Calculations on a surface Zn atom (bonded to 2 O and 2 F, and to O of the adsorbate; 2.6 Å below the adsorbate-free surface's top heavy atom) beside intact adsorbed acetic acid on fluorinated wurtzite ZnO(10-10) with 11.9 F per nm² (coverage 0.75 per nm²) with r2SCAN on r2SCAN+rVV10 geometries (remark: the surface is metastable, as it has a lower form) yield a Bader charge on Zn in the ground state of 1.37 e and a q_Bader(Zn) with the core hole (hole charge included) of 1.98 e.

Calculations on the band of the O-H stretch of OH bonded to Ga and Si (one mode per cell) at the reacting site after the step Ga-O-H* + HfCl4 → Ga-O-HfCl3* + HCl (earlier: GaMe3 binds at O-H and loses Me as CH4, then H2O replaces the grafted group's Me with OH, releasing CH4 (twice)) on α-cristobalite SiO2(101) with 4.9 single silanols per nm² (1.6 nm² cell) with rev-vdW-DF2 (remark: such values missed their lab check in r2SCAN+rVV10; the product may have lower forms) yield a harmonic vibrational wavenumber ν̃ of 3604 cm⁻¹.

With r²SCAN, we obtain for N diffusion along the Cu(111)/O-terminated α-quartz SiO2(0001) coincidence interface (matched at 4:1 surface cells, rotated by 0°, SiO2 strained by 2.8% and 2.8%) (remark: this method missed its lab check; an idealized interface; some host atoms leave their sites in the lowest form) an energy difference between interstitial N and the most stable state of N there of 0.16 eV.

Calculations on As substituting for O in baddeleyite (ZrO2) (on the O site with 4 Zr neighbours at a mean 2.21 Å, net spin 1 μB at charge +4 and 0 μB at charge +3) with HISS (remark: it has rearranged away from the named sites; one charge is never the lowest (negative U); the host also self-traps holes; such barriers missed their lab check, and real ones can be far lower) yield an E_b,p (classical, CC diagram, q = +3 before capture) of 0.43 eV and a Marcus barrier for valence-band hole capture by the +3 charge state of 0.38 eV.

Calculations on an O atom (bonded to 3 Ga; 2.57 Å from the defect) at an O vacancy holding one H (charge -1; as H on metal; the missing O was bonded to 2 In and 2 Ga; nearest metals In at 1.6 Å, In at 2.1 Å, Ga at 2.2 Å, Ga at 2.3 Å and Zn at 3.4 Å) in amorphous In-Ga-Zn oxide (In:Ga:Zn = 2:3:1) with r²SCAN (remark: not checked against measurements; a learned potential made the glass; metals trap two of the electrons, and in HSE06 such forms are almost never as stable as charge +1; without the cell's charged background, about 0.2 eV higher per unit of positive charge; with the core hole its sign may differ) yield an O 1s XPS binding energy shift (initial-state approximation) referenced to the mean of all O sites in the defect-free film of -0.25 eV and an initial-state contribution to the O 1s binding energy shift, referenced to the same atom with no defect present of -0.12 eV.

Calculations on a pair made of a missing O atom and a H interstitial in C-type Sc2O3 (charge +1, C1 symmetry, local vibrational mode: the highest of 3) with PBEsol at r2SCAN's lattice (remark: the H fills the vacancy) yield an ω_harm of 1097 cm⁻¹.

Calculations on adsorbed atomic F on the (111) surface of Co (Fm-3m) (unreconstructed, with the B step (close-packed, with a triangular microfacet), on the vicinal (332) surface with terraces 11.3 Å wide, one F per 7.3 Å of step, with F in the terrace's middle, in an hcp hollow, bonded to 3 Co of the terrace) with GGA-PBEsol yield an atomic magnetic moment of fluorine of 0.1 Bohr magnetons.

With ωB97M-V/C-PCM//B3LYP-D4, we obtain for the aqueous oxidation of the Si-Si bond of Si(SiH3)2F-SiH3 (a cluster model of silicon) by H2O2 with NH3 (3 further explicit waters, etchant at 1 mol/L, its parts already together, multistep oxidation) (remark: this method missed its lab check) an activation free energy at 25 °C (largest rise from the reactants or any earlier minimum) of 37.9 kJ mol⁻¹ and a log10 of the per-bond transition state theory rate in s⁻¹ at 25 °C with 1 M preformed etchant complex of 6.2.

Calculations on vanadium (V, which isn't a vacancy) on Si's site next to a vacancy of Si in 4H-SiC (P63mc) (4H polytype, charge -1, spin 1, on the hexagonal site of Si and the quasi-cubic site of Si, about Cs symmetry, nucleus: Si with 4 C at 1.83 to 1.91 Å, 3.68 Å from the atom with the most spin, mean of 2 alike) with DD-PBE0 on HSE06 geometries yield a site spin magnetisation (Voronoi-cell integration) of 0.009 electrons.

With r2SCAN ΔSCF, we obtain for an O atom (of a hydroxyl; neighbours Ga at 2.08 Å (which has 5 O), Ga at 2.12 Å (5 O), In at 2.28 Å (3 O); H at 0.974 Å; 0.97 Å from the defect) at interstitial H (charge -1; as a hydroxyl; nearest metals Ga at 2.4 Å, Ga at 2.5 Å, In at 2.5 Å, Ga at 3.3 Å and Ga at 3.5 Å) in In-Ga-Zn oxide (amorphous, 1:4:1 metal atomic ratio) (remark: a learned potential made the glass; the structure isn't a minimum in HSE06; metals trap two of the electrons, and in HSE06 such forms are almost never as stable as charge +1; includes a lasting rearrangement of the glass; without the cell's charged background, about 0.2 eV higher per unit of positive charge) an O 1s XPS binding energy shift vs. the mean over O atoms in the defect-free film of 1.33 eV.

Calculations on W on Hf's site next to a vacancy of O in HfZrO4 (Pc) (polar orthorhombic phase, Hf and Zr in alternate (001) planes, charge +3, spin 1/2, on the O site with 2 Hf and 2 Zr at a mean 2.19 Å, about C1 symmetry, nucleus: Hf with 7 O at 1.98 to 2.83 Å, 3.96 Å from the atom with the most spin) with HSE (remark: hardly checked against measurements for such a metal; the isotropic part lacks core polarization) yield an isotropic component of the ¹⁷⁷Hf hyperfine tensor of 4.88 MHz and a ¹⁷⁷Hf dipolar HFC A_dip (A∥ = A_iso + 2A_dip) of 0.47 MHz.

Calculations on the reaction ZrCpCl3* → ZrCpCl2* + Cl* on Si-terminated ZrSi2(021) (axes c < a < b) with r2SCAN+rVV10//rev-vdW-DF2 (remark: this method puts whole depositions too far uphill) yield an energy change of the surface reaction, each species adsorbed on its own of -1.14 eV.

Calculations on the gas-phase dissociation MgCp(iPr) → Mg(iPr) + Cp with PBE0-D3(BJ)//ωB97X-D3(BJ) (remark: not checked against measurements) yield a BDE(0 K) of 3.41 eV.

Calculations on the step AlH(CH3)2* + CuCl* → AlH(CH3)2Cl* + Cu* on θ-CuAl2(101) terminated by Al/Cu with optB88-vdW//rev-vdW-DF2 (remark: the same calculation in rev-vdW-DF2 missed its lab check; further bonds break past the saddle) yield an activation energy relative to the separately adsorbed reactants of 0.13 eV.

Calculations on an In atom (bonded to 5 O; 3.56 Å from the defect) at an O vacancy (charge 0; the missing O was bonded to 4 Zn; nearest metals Zn at 1.6 Å, Zn at 1.9 Å, Zn at 1.9 Å, Zn at 3.0 Å and In at 3.6 Å) in In-Ga-Zn oxide (amorphous, 1:1:4 metal atomic ratio) with HSE06 on r2SCAN geometries (remark: such values missed their lab check, which had only other elements; a learned potential made the glass) yield a C_Q (e²qQ/h) of ¹¹⁵In of 186 MHz.

Calculations on Mg randomly substituted for Ta in cubic Ta (Im-3m, no. 229) (3.0 per 100 lattice sites) with GGA-PBEsol yield a theoretical density of 16.6 g/cm³ and a volume change relative to the perfect crystal with the same number of lattice sites (uncertainty at least 0.5 percentage points) of 0.3 %.

Calculations on Tc substituting for Al in α-Al2O3 (net spin 3 μB at charge +1 and 2 μB at charge 0) with r²SCAN (remark: such values missed their lab check) yield a reorganization energy in charge state +1, from the optimized geometry of charge state 0 of 1.02 eV, a Huang–Rhys factor for lattice relaxation after the charge-state change 0 → +1, evaluated in charge state +1 of 11, an effective vibrational energy ħΩ of the charge +1 state along the +1/0 configuration coordinate of 81 meV, a reorganization energy in charge state 0, from the optimized geometry of charge state +1 of 1.02 eV, a Huang–Rhys factor for lattice relaxation after the charge-state change +1 → 0, evaluated in charge state 0 of 11 and an effective vibrational energy ħΩ of the charge 0 state along the +1/0 configuration coordinate of 80 meV.

With rev-vdW-DF2, we obtain for the band of the antisymmetric Hf-O stretch of O bonded to three Hf and Ru (the higher in wavenumber of 2 such; one mode per cell) at the reacting site after the step O-H* + RuCp2 → O-Ru(C5H5)* + CpH on hydroxylated monoclinic HfO2(-111), with 2.3 terminal OH and 2.3 bridging OH per nm² (1.3 nm² cell) (remark: such values missed their lab check in r2SCAN+rVV10; the product may have lower forms; less sure, as it couples to atoms that were held) a harmonic vibrational wavenumber ν̃ of 589 cm⁻¹.

With harmonic transition-state theory on rev-vdW-DF2, we obtain for the elementary step SiH4* → SiH3* + H* on the Si termination of tetragonal WSi2(112) at 16.9 nm⁻² F precoverage (1.24 nm² cell) (remark: this method missed its lab check on clean surfaces' barriers; the surface itself rearranges; the layer has a lower arrangement that the search missed; the layer rearranges into a higher form than its reference, and a lower one may exist; may include a further rebuilding of the surface) a log10 of the forward rate constant in s⁻¹ at 200 °C of -7.7, a log10 of the forward rate constant in s⁻¹ at 300 °C of -4.5 and a log10 of the forward rate constant in s⁻¹ at 400 °C of -2.3.

Calculations on an O atom (neighbours Ga at 1.88 Å (which has 4 O), Ga at 1.89 Å (5 O), Ga at 1.92 Å (4 O); 2.36 Å from the defect) at interstitial H (charge -1; as H on metal; nearest metals Ga at 1.7 Å, Ga at 2.0 Å, In at 3.1 Å, In at 3.1 Å and In at 3.3 Å) in a-InGaO (In:Ga = 1:1) with LAK ΔSCF on r2SCAN geometries (remark: not checked against measurements; a learned potential made the glass; usually not the lowest form at this charge; without the cell's charged background, about 0.2 eV higher per unit of positive charge) yield an O 1s XPS binding energy shift vs. the mean over O atoms in the defect-free film of 0.36 eV.

With LAK on r2SCAN geometries, we obtain for an O atom (bonded to 1 In and 2 Ga; 2.80 Å from the defect) at an O vacancy holding one H (charge -1; as H on metal; the missing O was bonded to 1 In and 2 Ga; nearest metals Ga at 1.9 Å, Ga at 2.0 Å, In at 2.3 Å, In at 3.0 Å and Zn at 3.5 Å) in In-Ga-Zn oxide (amorphous, 2:1:1 metal atomic ratio) (remark: such values missed their lab check; a learned potential made the glass; it may ionize in a larger cell; metals trap two of the electrons, and in HSE06 such forms are almost never as stable as charge +1) a ¹⁷O QCC (C_Q) of -3.66 MHz.

Calculations on gaseous Pt(PF3) (name: (trifluorophosphine)platinum) with binary-encounter-Bethe (BEB) theory on G0W0 levels//ωB97X-D3(BJ) (remark: not checked against measurements) yield a maximum total EI cross section of 13.7 Å² and a position of the maximum in the electron ionisation cross-section of 86 eV.

With r²SCAN, we obtain for HfO2:Sc (Pca2₁, 12.5% cation-site substitution, 3.12% of O sites vacant for charge balance) ((001) film at 0% biaxial strain, one quasi-random Hf28Sc4O62 cell, single domain, axis 1 the long one and 3 along the polarization as counted from fluorite) (remark: not checked against measurements) a 33 component of the piezoelectric stress tensor e of -0.85 C/m², a 31 component of the piezoelectric stress tensor e of -1.03 C/m², a 32 component of the piezoelectric stress tensor e of -1.02 C/m², a 15 component of the piezoelectric stress tensor e of -0.09 C/m² and a 24 component of the piezoelectric stress tensor e of 0.57 C/m².

Calculations on an intermediate of the gas-phase ligand exchange ReCl5 + AlI3 → ReCl4I + AlClI2 (triplet, with both the old and the new bonds) with r2SCAN-D4//ωB97X-D3(BJ) (remark: not checked against measurements; strong spin-orbit coupling is left out) yield a H(298 K) − ΣH(free reactants, 298 K) of -89.9 kJ mol⁻¹.